Simulation summary

| formula | space group | system | theory | remark | result |
|---|---|---|---|---|---|
| zinc(II) oxide (ZnO) | - | substitutional C on the O site (CO), total spin moment of 1 μB in the +3 charge state and 0 μB in the +2 charge state, with a metastable structure in the +3 charge state | HISS | one charge is never the lowest (negative U); such barriers missed their lab check, and real ones can be far lower | electron capture barrier Eb (classical, CCD, initial charge state q = +3) 0.21 eV; Marcus electron-capture barrier, q = +3 0.13 eV; classical hole capture barrier at charge +2 from the configuration coordinate diagram 0.05 eV; ΔEb for h⁺ capture (Marcus), initial charge state +2 0.03 eV |
| gallium(III) nitride (GaN) | - | Zn–vacancy complex (ZnGa–VGa), total spin moment of 0 μB in the 0 charge state and 1 μB in the -1 charge state, with a metastable structure in the -1 charge state | HISS | the same atoms are lower as another defect; such barriers missed their lab check, and real ones can be far lower | electron capture barrier Eb (classical, CCD, initial charge state q = 0) 0.09 eV; Marcus electron-capture barrier, q = 0 0.07 eV; ΔEb for h⁺ capture (Marcus), initial charge state -1 0.38 eV |
| zircon (ZrSiO4) | - | substitutional N on the O site (NO), total spin moment of 1 μB in the +2 charge state and 0 μB in the +1 charge state, with a metastable structure in the +2 charge state | DD-r2SCAN | one charge is never the lowest (negative U); the same atoms are lower as another defect; from an extrapolated curve; such barriers missed their lab check, and real ones can be far lower | classical hole capture barrier at charge +1 from the configuration coordinate diagram 0.01 eV |
| silicon (Si) | - | Ge–F complex (Ge_Si–F_i), total spin moment of 1 μB in the 0 charge state and 0 μB in the -1 charge state, with a metastable structure in the -1 charge state | HSE | one charge is never the lowest (negative U); it has rearranged away from the named sites; the pair isn't bound at some charges; one charge would lose its carrier to a band; such barriers missed their lab check, and real ones can be far lower | electron capture barrier Eb (classical, CCD, initial charge state q = 0) 0.07 eV; Marcus electron-capture barrier, q = 0 0.06 eV; ΔEb for h⁺ capture (Marcus), initial charge state -1 1.85 eV |
| rhombohedral LAO | R-3c, No. 167 | substitutional N on the O site (NO), net magnetization 2 μB (q = +1), 1 μB (q = 0) | DD-r2SCAN | one charge is never the lowest (negative U); the spin is unsure; the carrier changes its orbital on the way; such barriers missed their lab check, and real ones can be far lower | classical hole capture barrier at charge 0 from the configuration coordinate diagram 0.14 eV; ΔEb for h⁺ capture (Marcus), initial charge state 0 0.10 eV |
| zinc-blende AlAs | F-43m | Ti on Al's site, net spin 0 μB at charge +1 and 1 μB at charge 0 | r²SCAN | such barriers missed their lab check, and real ones can be far lower | electron capture barrier Eb (classical, CCD, initial charge state q = +1) 1.54 eV; Marcus electron-capture barrier, q = +1 1.36 eV; classical hole capture barrier at charge 0 from the configuration coordinate diagram 0.63 eV; ΔEb for h⁺ capture (Marcus), initial charge state 0 0.58 eV |
| MgO | Fm-3m | Os on Mg's site, net spin 1 μB at charge +1 and 0 μB at charge 0 | DD-r2SCAN | the carrier changes its orbital on the way; such barriers missed their lab check, and real ones can be far lower | electron capture barrier Eb (classical, CCD, initial charge state q = +1) 1.49 eV; Marcus electron-capture barrier, q = +1 1.48 eV; ΔEb for h⁺ capture (Marcus), initial charge state 0 2.29 eV |
| monoclinic ZrO2 | P21/c | Cd on Zr's site, net spin 0 μB at charge 0 and 1 μB at charge -1 | r²SCAN | one charge is never the lowest (negative U); one vibration describes it poorly; from an extrapolated curve; such barriers missed their lab check, and real ones can be far lower | electron capture barrier Eb (classical, CCD, initial charge state q = 0) 0.01 eV; Marcus electron-capture barrier, q = 0 0.00 eV |
| HZO (HfZrO4) | Pc, No. 7 | substitutional S on the O site (SO), at an O site coordinated by 2 Hf and 1 Zr (mean distance 2.11 Å), magnetic moment 1 μB in charge state +3 and 0 μB in charge state +2, metastable configuration in charge state +3 | DD-r2SCAN | one charge is never the lowest (negative U); from an extrapolated curve; such barriers missed their lab check, and real ones can be far lower | electron capture barrier Eb (classical, CCD, initial charge state q = +3) 2.45 eV |
| bixbyite indium(III) oxide | - | Mo–vacancy complex (MoIn–VIn), 6-fold O-coordinated In site (mean distance 2.18 Å) and 6-fold O-coordinated In site (mean distance 2.19 Å), total magnetic moment 1 μB for q = +1 and 0 μB for q = 0 | HISS | one charge is never the lowest (negative U); the host also self-traps holes; from an extrapolated curve; such barriers missed their lab check, and real ones can be far lower | classical hole capture barrier at charge 0 from the configuration coordinate diagram 0.02 eV |
| β-gallium(III) oxide | - | C–vacancy complex (CO–VO), first O site 3-coordinate by Ga, mean 1.91 Å, second O site 4-coordinate by Ga, mean 2.01 Å, spin-only moments 1 μB (charge +1) and 0 μB (charge 0), charge 0 in a higher-lying local minimum | r²SCAN | one charge is never the lowest (negative U); a lower electronic state was found; the host also self-traps holes; from an extrapolated curve; such barriers missed their lab check, and real ones can be far lower | classical hole capture barrier at charge 0 from the configuration coordinate diagram 0.36 eV |
| alpha-quartz silicon dioxide | - | Zr–Li complex (Zr_Si–Li_i), net magnetization 1 μB (q = 0), 0 μB (q = -1) | HSE | a lower electronic state was found; one vibration describes it poorly; such barriers missed their lab check, and real ones can be far lower | electron capture barrier Eb (classical, CCD, initial charge state q = 0) 0.72 eV; Marcus electron-capture barrier, q = 0 0.20 eV; ΔEb for h⁺ capture (Marcus), initial charge state -1 0.89 eV |
| m-hafnia | - | N–N complex (NO–NO), first O site 3-coordinate by Hf, mean 2.08 Å, second O site 3-coordinate by Hf, mean 2.08 Å, spin-only moments 1 μB (charge +3) and 2 μB (charge +2), charge +2 in a higher-lying local minimum | HISS | it has rearranged away from the named sites; such barriers missed their lab check, and real ones can be far lower | electron capture barrier Eb (classical, CCD, initial charge state q = +3) 1.47 eV; Marcus electron-capture barrier, q = +3 0.72 eV |
| hexagonal La2O3 | P-3m1 | Sn on La's site, net spin 0 μB at charge +1 and 1 μB at charge 0, in a metastable form at charge +1 | HSE | one charge is never the lowest (negative U); such barriers missed their lab check, and real ones can be far lower | electron capture barrier Eb (classical, CCD, initial charge state q = +1) 0.16 eV; Marcus electron-capture barrier, q = +1 0.19 eV |
| zinc telluride (ZnTe) | - | substitutional Sb on the Zn site (SbZn), net magnetization 1 μB (q = +2), 0 μB (q = +1) | HISS | such barriers missed their lab check, and real ones can be far lower | classical hole capture barrier at charge +1 from the configuration coordinate diagram 0.01 eV; ΔEb for h⁺ capture (Marcus), initial charge state +1 0.01 eV |
| aluminum nitride (AlN) | - | Zn–H complex (Zn_Al–H_i), net magnetization 1 μB (q = +1), 0 μB (q = 0) | HISS | such barriers missed their lab check, and real ones can be far lower | classical hole capture barrier at charge 0 from the configuration coordinate diagram 0.04 eV; ΔEb for h⁺ capture (Marcus), initial charge state 0 0.05 eV |
| hafnium orthosilicate (HfSiO4) | I41/amd, No. 141 | substitutional Ni on the Hf site (NiHf), net magnetization 3 μB (q = +1), 2 μB (q = 0) | HISS | such barriers missed their lab check, and real ones can be far lower | classical hole capture barrier at charge 0 from the configuration coordinate diagram 0.01 eV; ΔEb for h⁺ capture (Marcus), initial charge state 0 0.01 eV |
| zinc-blende ZnS | F-43m | vacancy of S, net spin 1 μB at charge -1 and 0 μB at charge -2 | r²SCAN | such barriers missed their lab check, and real ones can be far lower | electron capture barrier Eb (classical, CCD, initial charge state q = -1) 0.07 eV; Marcus electron-capture barrier, q = -1 0.06 eV; ΔEb for h⁺ capture (Marcus), initial charge state -2 1.95 eV |
| anatase TiO2 | I41/amd | Sc on Ti's site, net spin 1 μB at charge 0 and 0 μB at charge -1 | DD-r2SCAN | the same atoms are lower as another defect; such barriers missed their lab check, and real ones can be far lower | electron capture barrier Eb (classical, CCD, initial charge state q = 0) 0.42 eV |
| cubic Y2O3 | Ia-3 | Fe on Y's site, on the Y site with 6 O neighbours at a mean 2.28 Å, net spin 4 μB at charge -1 and 3 μB at charge -2, in a metastable form at charge -1 | DD-r2SCAN | a lower electronic state was found; a real capture probably passes through an excited state; such barriers missed their lab check, and real ones can be far lower | electron capture barrier Eb (classical, CCD, initial charge state q = -1) 0.08 eV; Marcus electron-capture barrier, q = -1 0.07 eV |
| zinc(II) selenide (ZnSe) | - | substitutional Pb on the Zn site (PbZn), net magnetization 1 μB (q = +1), 0 μB (q = 0) | r²SCAN | from an extrapolated curve; such barriers missed their lab check, and real ones can be far lower | electron capture barrier Eb (classical, CCD, initial charge state q = +1) 0.79 eV |
| β-Si3N4 | P63/m | C on Si's site next to Ge on Si's site, net spin 1 μB at charge -1 and 0 μB at charge -2 | HISS | such barriers missed their lab check, and real ones can be far lower | electron capture barrier Eb (classical, CCD, initial charge state q = -1) 0.03 eV; Marcus electron-capture barrier, q = -1 0.00 eV; ΔEb for h⁺ capture (Marcus), initial charge state -2 1.20 eV |
| cassiterite (stannic oxide) | - | substitutional Ga on the Sn site (GaSn), net magnetization 1 μB (q = 0), 0 μB (q = -1) | HSE | the carrier changes its orbital on the way; such barriers missed their lab check, and real ones can be far lower | electron capture barrier Eb (classical, CCD, initial charge state q = 0) 0.16 eV |
| β-silicon carbide | - | substitutional Sc on the Si site (ScSi), net magnetization 1 μB (q = 0), 0 μB (q = -1) | HISS | from an extrapolated curve; such barriers missed their lab check, and real ones can be far lower | classical hole capture barrier at charge -1 from the configuration coordinate diagram 0.05 eV |